DFT results

native-oxide Si-H bond rupture by HF in aqueous media (Si(OSiH3)(SiH3)2-H cluster model of the oxide on silicon) (associative pathway, 3 additional explicit waters, etchant concentration 1 mol/L) was studied in ωB97M-V/SMD//B3LYP-D4 (remark: this method missed its lab check), where its electronic energy of the reactant complex relative to the separated reactants equals -20.3 kJ/mol, its electronic energy of the first transition state relative to the separated reactants (Si-F forms and 2 H transfers) equals -4.3 kJ/mol, its electronic energy of the intermediate relative to the separated reactants (adduct) equals -11.6 kJ/mol, its electronic energy of the second transition state relative to the separated reactants (Si-H breaks and H transfer) equals 20.6 kJ/mol and its electronic energy of the product complex relative to the separated reactants equals -94.6 kJ/mol.